Simulation summary

wurtzite aluminum nitride (P63mc, #186), C-B pair (C_N–B_Al), defect charge +2, Cs point symmetry by RPBE at r²SCAN's lattice -> ⟨d(B–N)⟩ over 2 N neighbors of the defect B 1.508 Å, carbon–boron bond distance in the defect center 1.545 Å